When half-Heusler yttrium palladium bismuthide in F-43m is calculated with r²SCAN, the volume is 25.0 Å³ per atom.

We ran PBEsol on ScTaSbP in P-6m2 (+1.2% uniaxial strain along [1-100]) and found that its lattice constant a is 3.691 Å, its lattice constant c is 13.20 Å, its density is 8.142 g/cm³, its mean distance to the nearest neighbour is 2.595 Å, its shortest distance from Ta to its first shell of neighbours is 2.477 Å and its longest distance from Ta to its first shell of neighbours is 2.486 Å.